HfFe5S6 in P-31m; HSE06 hybrid DFT (remark: not the ground state; doubtful: the cell and its end members may not have kept one structure); energy of mixing from HfS and FeS in the P63/mmc structure: -260.4 meV/atom
Hf5FeS6 in P-31m; DFT (PBEsol) (remark: not the ground state; doubtful: the cell and its end members may not have kept one structure); energy of mixing from HfS and FeS in the P63/mmc structure: 52.16 meV/atom